{"compound": "bare Cu(111)", "system": "surface Cu atom (bonded to H and 9 Cu, and to B of the adsorbate; 0.1 Å above the adsorbate-free surface's top heavy atom; one of 3 alike) beside intact adsorbed BH3, coverage 1.14 per nm²", "method": "PBEsol ΔSCF on r2SCAN+rVV10 geometries", "remark": "its lab check passed, but had no case like this", "E_B(Cu 2p3/2) (E_F = 0, calibrated to one experimental line) [eV]": 932.86, "Cu 2p3/2 core-level shift with respect to the substrate line [eV]": 0.04}